DFT results

Ba2MnHfO6 in Fm-3m by r2SCAN+U → pressure coefficient of the band gap dE_g/dP 47.3 meV/GPa, computed hydrostatic deformation potential of the gap (dE_g/dlnV) -8.20 eV, computed volume deformation potential of the minimum direct band gap -8.20 eV, volume dependence of the magnetic moment, ∂ln m/∂ln V 0.62, bulk modulus (K) 173 GPa
Li2NaAsO4 in Pmn21, #31 by r²SCAN → pressure coefficient of the band gap dE_g/dP 58.2 meV/GPa, computed hydrostatic deformation potential of the gap (dE_g/dlnV) -3.32 eV, computed volume deformation potential of the minimum direct band gap -4.09 eV, bulk modulus (K) 57.1 GPa